{"compound": "NiMg3O4", "space_group": "R-3m, rhombohedral", "method": "r2SCAN+U", "elastic shear modulus [GPa]": 128, "E-modulus [GPa]": 310}